Calculated properties

SiO2 layer on the (001) surface of silicon, Si atom (bonded to 3 Si at 2.34 to 2.39 Å and 1 P at 2.35 Å; bonded to the added P; 2.4 Å into the Si from the interface) at P on Si's site with added H (charge +2; 2.7 Å into the Si from the interface) in a stack by HSE06 ΔSCF (remark: atoms' shifts narrowly missed their lab check; one small model of the interface; the frozen core made Si's shifts 12% too large in test molecules) -> Si 2p CLS vs. the average BE inside defect-free Si 1.30 eV